Task: estimate the HSE06 hybrid DFT result for a slab cut parallel to the (10-10) plane of Al3Ga2IrSc3 (about 12 Å thick, orientation given in the ordered crystal's axes, with silicon in place of the outermost gallium).
Answer: calculated energy band gap 0.00 eV